## rhombohedral VCrCl6 (R3, no. 146), sheet, 2 monolayers
rev-vdW-DF2 results
cleavage energy: 0.23 J/m2

## cristobalite-type BAsO4
HSE06@PBE results
theoretical widest gap near the Fermi level: 6.340 eV
theoretical gap between filled and empty levels: 6.340 eV

## monoclinic WVS4 (C2/m, no. 12)
PBE+D3(BJ) results
volume: 16.9 Å³/atom

## tetragonal RuPtCoAl3 (P4mm, no. 99), ruthenium-site gold (AuRu), 1 of 4 replaced
DFT-PBEsol results
remark: doubtful
net spin moment of the cell: 1.873 μB

## K2RhF6 (P-3m1)
DFT (r2SCAN) results
density of states within about 0.4 eV of the Fermi level: 0.278 states/eV per atom
spin polarisation near the Fermi level: -82.70 %
largest spin moment on one atom: 0.588 μB

## monoclinic Bi2Sb4Se3Te6 (C2/m, no. 12)
PBE+D3(BJ) results
theoretical band gap: 0.00 eV

## tetragonal MnFe3Ni2 (P4/mmm, no. 123), nickel-site copper (CuNi), x_Cu = 25%
DFT-PBEsol results
remark: doubtful
density of states within about 0.4 eV of the Fermi level: 1.053 states/eV per atom
spin polarisation near the Fermi level: -13.86 %
net spin moment of the cell: 11.92 μB
largest spin moment on one atom: 2.495 μB

## tetragonal NiCu5(110) surface (P4/mmm, no. 123), d_slab = 7.1 Å
DFT-PBEsol results
surface energy: 1.98 J/m2

## trigonal Rb2ZnNiCl6 (P-3, no. 147), rubidium-site barium (BaRb), 1 of 6 replaced
hybrid DFT (HSE06) results
theoretical widest gap near the Fermi level: 2.849 eV
theoretical gap between filled and empty levels: 0.177 eV
net spin moment of the cell: 5 μB
largest spin moment on one atom: 1.407 μB

## trigonal Sc2VN3(10-10) surface (P-3m1, no. 164), d_slab = 7.9 Å
MACE-MPA-0 (machine-learned potential) results
surface energy: 1.99 J/m2

## orthorhombic ordered Sn0.25Si0.75(001) surface (Cmcm, no. 63), slab thickness 8.0 Å, H-passivated
DFT-PBEsol results
ionization energy: 4.66 eV

## tetragonal Fe2CuPdN (P4/mmm, no. 123)
SevenNet-l3i5 (machine-learned potential) results
volume: 11.5 Å³/atom

## trigonal ordered CdS0.75Se0.25 (P3m1, no. 156), neutral cadmium-site vacancy (VCd) (site 1 of 4), calculated in a cell of 32 atoms
DFT-PBE results
remark: doubtful
net spin moment of the cell: 0.202 μB
largest spin moment on one atom: 0.069 μB

## β-NiAs2(001) surface, d_slab = 3.6 Å
DFT (r2SCAN) results
density of states within about 0.2 eV of the Fermi level: 0.601 states/eV per atom

## calcite CaCO3 (R-3c)
PBE0@PBE results
theoretical band gap: 7.93 eV

## trigonal ordered Cd0.5Zn0.5O(11-20) surface (P3m1, no. 156), d_slab = 6.9 Å
PBE+D3(BJ) results
electron affinity: 4.92 eV